{"compound": "Nb3MnFe8", "space_group": "R3m", "method": "DFT-r2SCAN", "Nb 4d electron count per atom (filled states)": 4.4, "band center ε_4d − EF of occupied Nb states [eV]": -2.50, "Mn 3d electron count per atom (filled states)": 5.6, "band center ε_3d − EF of occupied Mn states [eV]": -2.51, "Fe 3d electron count per atom (filled states)": 6.7, "band center ε_3d − EF of occupied Fe states [eV]": -2.61}
{"compound": "C8H9NO", "space_group": "P-1", "method": "DFT-HSE06", "calculated min. direct gap [eV]": 4.43, "calculated band gap with SOC [eV]": 4.39}
{"compound": "Ta3V8Sn", "space_group": "P3m1", "system": "119Sn Mössbauer spectrum", "method": "DFT-r2SCAN", "δIS (Sn, rel. to CaSnO3 or SnO2) [mm/s]": 1.21, "Mössbauer quadrupole splitting of tin [mm/s]": -0.07, "main component Vzz of the EFG tensor at Sn [×10²¹ V/m²]": 0.79, "ηQ(Sn)": 0.00}
{"compound": "RbAlTe2", "space_group": "I4/mcm", "method": "DFT-HSE06", "calculated min. direct gap [eV]": 2.71, "calculated band gap with SOC [eV]": 2.30, "calculated minimum direct band gap with spin-orbit coupling [eV]": 2.70}
{"compound": "Pd3Pt2Zn3", "space_group": "Immm", "method": "DFT-r2SCAN", "real relative permittivity (n² − k²) at 633 nm": -7.9, "ε2 at 633 nm": 24}
{"compound": "ScTiRhPt", "space_group": "F-43m", "method": "DFT-r2SCAN", "real relative permittivity (n² − k²) at 633 nm": -3.3, "ε2 at 633 nm": 6.9}
{"compound": "VFe2Pd", "space_group": "P4/mmm", "method": "DFT-r2SCAN", "magnetic moment [μB/atom]": 0.7}
{"compound": "FeMoTe2", "space_group": "P3m1", "method": "r2SCAN+rVV10", "11 component of the elastic stiffness tensor in Voigt notation [GPa]": 140, "12 component of the elastic stiffness tensor in Voigt notation [GPa]": 52.8, "13 component of the elastic stiffness tensor in Voigt notation [GPa]": 10.3, "33 component of the elastic stiffness tensor in Voigt notation [GPa]": 42.7, "44 component of the elastic stiffness tensor in Voigt notation [GPa]": 9.9, "14 component of the elastic stiffness tensor in Voigt notation [GPa]": 1.7}
{"compound": "ScPd14In", "space_group": "P4/mmm", "method": "DFT-r2SCAN", "⟨ε2^inter⟩ (800–2500 nm)": 49}
{"compound": "LaPdCuIn", "space_group": "R3m", "method": "DFT-r2SCAN", "main component Vzz of the EFG tensor at In [×10²¹ V/m²]": 15.0, "ηQ(In)": 0.00, "unsigned quadrupole coupling constant (QCC) of In [MHz]": 280, "frequency of the uppermost In NQR line [MHz]": 46.7}
{"compound": "La6C2O2N", "space_group": "C2/m", "method": "DFT-r2SCAN", "La 5d partial density of states at the Fermi level per eV per La atom": 0.49, "La 4f partial density of states at the Fermi level per eV per La atom": 0.049, "C 2p partial density of states at the Fermi level per eV per C atom": 0.080, "O 2p partial density of states at the Fermi level per eV per O atom": 0.030, "N 2p partial density of states at the Fermi level per eV per N atom": 0.035}
{"compound": "C10H12MnN2O8S2", "space_group": "P2_1/c", "method": "r2SCAN+rVV10", "N 2p electron count per atom (filled states)": 3.3, "barycentre of the filled part of the N 2p band referenced to the valence band edge Ev [eV]": -5.21, "H 1s electron count per atom (filled states)": 0.5, "barycentre of the filled part of the H 1s band referenced to the valence band edge Ev [eV]": -7.34, "Mn 3d electron count per atom (filled states)": 5.2, "barycentre of the filled part of the Mn 3d band referenced to the valence band edge Ev [eV]": -1.80}